Simulation summary

According to rev-vdW-DF2, an ordered monolayer of the thiol C12H10S (R-SH → RS* + H*, R = biphenyl-4-yl, H* on a surface anion) on TiO2 (anatase, (101) surface, no adsorbates) (2.58 molecules per nm², 1 per cell) (remark: this kind of calculation missed its lab check; such changes were mostly too negative) has a change in work function on coating (the step in the vacuum level, with no band bending) of -0.42 eV.

At the optB88-vdW on rev-vdW-DF2 geometries level, an ordered monolayer of the thiol C4H10S (R-SH → RS* + ½ H2, R = butyl) on bare Rh(111) (4.6 molecules per nm², 2 per cell) (remark: this kind of calculation missed its lab check; such changes were mostly too negative; noisy by about 0.05 eV) shows a change in work function on coating of -1.70 eV.

According to rev-vdW-DF2, an ordered monolayer of the thiol C11H24OS (R-SH → RS* + ½ H2, R = 11-hydroxyundecyl) on pristine Ru(0001) (3.97 molecules per nm², 1 per cell) (remark: this kind of calculation missed its lab check; such changes were mostly too negative) has a change in work function on coating of -2.93 eV.

According to optB88-vdW on rev-vdW-DF2 geometries, an ordered monolayer of the thiol C11H24OS (R-SH → RS* + ½ H2, R = 11-hydroxyundecyl) on pristine W(110) (3.54 molecules per nm², 1 per cell) (remark: this kind of calculation missed its lab check; such changes were mostly too negative; noisy by about 0.05 eV) has a change in work function on coating of -2.58 eV.

At the rev-vdW-DF2 level, an ordered monolayer of the amine C8H19N (R-NH2 → RNH2*, R = octyl) on clean alpha-Al2O3 (0001) (5.11 molecules per nm², 1 per cell) (remark: this kind of calculation missed its lab check; such changes were mostly too negative) shows a change in work function on coating (the step in the vacuum level, with no band bending) of -3.73 eV.

According to optB88-vdW on rev-vdW-DF2 geometries, an ordered monolayer of the thiol C18H38S (R-SH → RS* + ½ H2, R = octadecyl) on pristine Ir(111) (4.49 molecules per nm², 2 per cell) (remark: this kind of calculation missed its lab check; such changes were mostly too negative; noisy by about 0.05 eV) has a change in work function on coating of -2.07 eV.

According to optB88-vdW on rev-vdW-DF2 geometries, an ordered monolayer of the thiol C12H23F3S (R-SH → RS* + H*, R = 12,12,12-trifluorododecyl, H* on a surface anion) on bare (001)-oriented monoclinic WO3 surface (3.69 molecules per nm², 2 per cell) (remark: this kind of calculation missed its lab check; such changes were mostly too negative; protons moved, so the layer isn't quite the equation's product) has a change in work function on coating (the step in the vacuum level, with no band bending) of 0.14 eV.

According to BEEF-vdW on rev-vdW-DF2 geometries, an ordered monolayer of the thiol C4H10S (R-SH → RS* + H*, R = butyl, H* on a surface anion) on bare (-111)-oriented monoclinic ZrO2 surface (2.25 molecules per nm², 1 per cell) (remark: this kind of calculation missed its lab check; such changes were mostly too negative) has a change in work function on coating (the step in the vacuum level, with no band bending) of -0.55 eV.

At the rev-vdW-DF2 level, an ordered monolayer of the carboxylic acid C13H26O2 (R-COOH → RCOO* + ½ H2, R = dodecyl) on pristine Au(111) (3.92 molecules per nm², 2 per cell) (remark: this kind of calculation missed its lab check; such changes were mostly too negative; without the herringbone reconstruction) shows a change in work function on coating of -0.79 eV.

According to rev-vdW-DF2, an ordered monolayer of the thiol C11H24S (R-SH → RS* + ½ H2, R = undecyl) on bare Cu(111) (3.64 molecules per nm², 1 per cell) (remark: this kind of calculation missed its lab check; without the metal adatoms that real thiolates bind; such changes were mostly too negative) has a change in work function on coating of -1.02 eV.

According to optB88-vdW on rev-vdW-DF2 geometries, an ordered monolayer of the thiol C6HF5S (R-SH → RS* + H*, R = pentafluorophenyl, H* on a surface anion) on bare (-111)-oriented monoclinic HfO2 surface (2.29 molecules per nm², 1 per cell) (remark: this kind of calculation missed its lab check; such changes were mostly too negative) has a change in work function on coating (the step in the vacuum level, with no band bending) of 0.20 eV.

At the BEEF-vdW on rev-vdW-DF2 geometries level, an ordered monolayer of the silanetriol C4H12O3Si (O-H* + R-Si(OH)3 → O-Si(OH)2R* + H2O, R = butyl) on α-cristobalite SiO2(101) with 4.9 Q³ silanols per nm² (2.45 molecules per nm², 1 per cell) (remark: this kind of calculation missed its lab check; such changes were mostly too negative; the silanes aren't cross-linked) shows a change in work function on coating (the step in the vacuum level, with no band bending) of -0.04 eV.

According to BEEF-vdW on rev-vdW-DF2 geometries, an ordered monolayer of the alkyne C14H26 (R-C≡CH → RCC* + ½ H2, R = dodecyl) on bare (100) surface of TiN (4.48 molecules per nm², 2 per cell) (remark: this kind of calculation missed its lab check; such changes were mostly too negative) has a change in work function on coating of 0.80 eV.

According to r2SCAN+rVV10 on rev-vdW-DF2 geometries, an ordered monolayer of the thiol C12H26S (R-SH → RS* + ½ H2, R = dodecyl) on bare Mo(110) (4.09 molecules per nm², 2 per cell) (remark: this kind of calculation missed its lab check; such changes were mostly too negative) has a change in work function on coating of -2.00 eV.

At the r2SCAN+rVV10 on rev-vdW-DF2 geometries level, an ordered monolayer of the alkene C14H12 (Si-H* + R-CH=CH2 → Si-CH2CH2R*, R = biphenyl-4-yl) on Si(111), with one H on each top Si atom (5.21 molecules per nm², 2 per cell) (remark: this kind of calculation missed its lab check; such changes were mostly too negative) shows a change in work function on coating (the step in the vacuum level, with no band bending) of -0.67 eV.

According to rev-vdW-DF2, an ordered monolayer of the thiol C2H6S (R-SH → RS* + ½ H2, R = ethyl) on bare Co(0001) (4.76 molecules per nm², 1 per cell) (remark: this kind of calculation missed its lab check; such changes were mostly too negative) has a change in work function on coating of -2.00 eV.